{"formula": "In2Te3 (indium sesquitelluride)", "sg": "No. 167", "case": "(10-11)-oriented surface, film thickness 9.2 Å", "xc": "PBEsol", "CBM depth below vacuum [eV]": 4.83}
{"formula": "Mg2SeI2", "case": "Te substituting for Se in a sheet, 1 in 9", "xc": "HISS", "CBM depth below vacuum [eV]": 3.20}
{"formula": "Ba2AuP", "case": "(110)-oriented film, about 8 Å thick, orientation given in the ordered crystal's axes, with arsenic in place of the outermost phosphorus", "xc": "TASK", "CBM depth below vacuum [eV]": 1.57}
{"formula": "ordered ReSe0.5Te1.5", "sg": "No. 2", "case": "two-dimensional (2D) nanosheet, 1L", "xc": "BEEF-vdW", "CBM depth below vacuum [eV]": 4.00}
{"formula": "YInSe3", "sg": "P21/m", "case": "(010) surface, 14.5 Å film", "xc": "PBEsol", "CBM depth below vacuum [eV]": 3.75}
{"formula": "Ga2AlP3 (100)", "sg": "No. 5", "case": "film thickness 5.8 Å", "xc": "PBEsol", "CBM depth below vacuum [eV]": 5.08}
{"formula": "GdFeO3-type BiRhO3 (001)", "case": "film thickness 8.0 Å", "xc": "r2SCAN", "CBM depth below vacuum [eV]": 3.84}
{"formula": "Ga2Te5 (digallium pentatelluride)", "sg": "No. 87", "case": "(101)-oriented surface, film thickness 20.6 Å", "xc": "PBEsol", "CBM depth below vacuum [eV]": 4.26}
{"formula": "Pb2HgS3", "sg": "C2/m", "case": "(001) surface, 12.0 Å film", "xc": "r2SCAN", "CBM depth below vacuum [eV]": 3.60}
{"formula": "TlCuSe", "sg": "No. 129", "case": "two-dimensional (2D) nanosheet, 1L", "xc": "LDA", "CBM depth below vacuum [eV]": 2.84}
{"formula": "ordered HgSe0.5Te0.5 (100)", "sg": "No. 115", "case": "film thickness 6.7 Å", "xc": "r2SCAN", "CBM depth below vacuum [eV]": 4.40}
{"formula": "MgNiO3", "sg": "Pnma", "case": "(100) surface, 7.7 Å film", "xc": "r2SCAN", "CBM depth below vacuum [eV]": 6.34}